DFT results

compound	symmetry	system	measured	theory	ΔH_f [eV/atom]
tetragonal Nb9Zr5C4	P4mm, #99	-	-	r2SCAN	-0.44
orthorhombic CuRu2V2La	Cmcm, #63	-	-	r2SCAN+rVV10	-0.26
monoclinic PdTiGe	P21/m, #11	-	-	r2SCAN	-0.73
hexagonal InAuGd	P-62m, #189	-	-	r2SCAN	-0.82
monoclinic V4Na2O11	C2/m, #12	-	-	r2SCAN+rVV10	-2.52
triclinic Pb2Ag2O3	P-1, #2	-	-	r2SCAN+rVV10	-0.74
MnTeO3	Pnma	-	-	r2SCAN	-1.44
hexagonal Ti2BS	P63/mmc, #194	spin polarisation off	-	PBE	-1.10
LiMnFeO4	Imma	-	-	PBE	-1.66
monoclinic V2Cr3NaS8	Cm, #8	-	-	r2SCAN	-1.15
γ-FeTiH2	Cmmm, #65	spin polarisation off	-	r2SCAN	-0.15
cubic NiNaF3	Pm-3m, #221	-	-	PBE+U	-2.55
triclinic SbAsP2Se6	P1, #1	spin polarisation off	-	vdW-DF-cx	-0.08
orthorhombic Fe3O2F5	C2221, #20	-	-	r2SCAN+U	-2.28
CaPb3Cl8	R-3m	-	-	HSE06+D3	-1.60
orthorhombic PtLaH5	Amm2, #38	-	-	r2SCAN	-0.49
hexagonal MgNa5GeSb	P-6m2, #187	-	-	r2SCAN+rVV10	-0.35
monoclinic CoAsO4	P2/c, #13	-	-	r2SCAN+U	-1.27
hexagonal RaCO3	P63mc, #186	-	-	HSE06	-2.28
orthorhombic ordered Sr0.5Ca0.5Pt	Cmcm, #63	-	-	PBE	-0.77
orthorhombic CrFeBr4	Fdd2, #43	-	-	r2SCAN+U+rVV10	-0.86
tetragonal BaF2	P42/mnm, #136	-	BaF2 (Fm-3m): formation enthalpy -287.9 kcal/mol (298 K)	r2SCAN	-4.03
K2MgSn	Cmcm	-	-	r2SCAN	-0.25
cubic Os3Hf	Pm-3m, #221	-	-	PBE	-0.06